Crystal & Symmetry & Case & Functional & Remark & Softest optical mode frequency at q = 0 (negative if unstable) [cm^-1] \\
\hline
Ti6O & P-31m & -2% strain applied along the [11-20] axis & CHGNet 0.3.0 (machine-learned potential) & - & -115.3 \\
tin(II) oxide & Pmn21 & sheared by +3.6% between the [100] and [001] axes & rev-vdW-DF2 & doubtful: it relaxed to a cell whose proportions differ from the given one's by over 8% & 87.21 \\
Y3SbTe2 & Immm & - & PBEsol & - & 45.28 \\
LiGaSeS & I212121 & +0.75% biaxial strain in the (001) plane & CHGNet 0.3.0 (machine-learned potential) & - & 40.95 \\